r²SCAN+U predicts that NbVO4 (C2/m) has a dE_g/dP of -15.1 meV/GPa, a theoretical hydrostatic deformation potential of the gap (dE_g/dlnV) of 2.68 eV, a theoretical change in the smallest direct energy gap per unit volumetric strain of 2.89 eV, a d ln M/d ln V of 0.18 and a K of 177 GPa.